Computed values

Formula & System & Functional & Remark & Result \\
\hline
reaction Ir(MeCp)(cod)* → Ir(cyclo[C(CH2)CHCHCHCH])(cod)* + H* on Ir(211) precovered with 1.1 (MeCp) per nm² & 1.82 nm² cell, cod: 1,5-cyclooctadiene & harmonic transition-state theory on optB88-vdW//rev-vdW-DF2 & the same calculation in rev-vdW-DF2 missed its lab check on clean surfaces' barriers; may be too fast, as any rise to the separated fragments isn't counted & log10 γ (reaction probability per gas-phase collision with the surface, no blocking by the layer, 300 °C) 0.0 \\
reaction Mo((CH3)3CN)2(N(CH3)2)2* → Mo((CH3)3CN)(N(CH3)2)2* + (CH3)3CN* on Si-terminated tetragonal MoSi2(112) precovered with 19.4 Mo per nm² & surface cell area 1.65 nm² & harmonic transition-state theory on optB88-vdW//rev-vdW-DF2 & the same calculation in rev-vdW-DF2 missed its lab check on clean surfaces' barriers; only an estimate, as no saddle converged; may be too fast, as any rise to the separated fragments isn't counted & log10 of the probability of reaction per surface impingement from the gas at 300 °C 0.0 \\
reaction Ru(cymene)(tmm)* → Ru(tmm)* + cymene* on Ru(0001) precovered with 7.5 O per nm² & 1.59 nm² cell, cymene: p-cymene, tmm: trimethylenemethane & harmonic transition-state theory on rev-vdW-DF2 & this method missed its lab check on clean surfaces' barriers; the path may rise further; any barrier to entering the layer is left out; only an estimate, as no saddle converged; may be too fast, as any rise to the separated fragments isn't counted & log10 γ (reaction probability per gas-phase collision with the surface, no blocking by the layer, 300 °C) -6.3 \\
CH$_{3}$CH(CH$_{3}$)O ligand dissociation Ti(CH$_{3}$CH(CH$_{3}$)O)4* → Ti(CH$_{3}$CH(CH$_{3}$)O)3* + CH$_{3}$CH(CH$_{3}$)O* on the Si-terminated (111) surface of C54 TiSi$_{2}$ at an I precoverage of 4.4 nm⁻² & surface cell area 1.82 nm² & harmonic transition-state theory on r²SCAN+rVV10//rev-vdW-DF2 & the same calculation in rev-vdW-DF2 missed its lab check on clean surfaces' barriers; the surface itself rearranges; the layer rearranges into a higher form than its reference, and a lower one may exist; any barrier to entering the layer is left out; only an estimate, as no saddle converged; may be too fast, as any rise to the separated fragments isn't counted & log10 γ (reaction probability per gas-phase collision with the surface, no blocking by the layer, 300 °C) -10.2 \\